First-principles data

| Crystal | Symmetry | Case | Theory | Remark | Defect formation enthalpy ΔH$_f$ [eV] |
|---|---|---|---|---|---|
| La$_2$Pt$_3$NiIn$_2$ | P3m1 | In$_{Ni}^{×}$ defect, 32-atom cell, from the pure elements | PBEsol | doubtful | 0.09 |
| In$_2$GaPSb$_2$ | P3m1 | P$_{In}^{×}$ defect (next to 3 P and 1 Sb), 24-atom cell, from the pure elements | r2SCAN+D3(BJ) | - | 2.62 |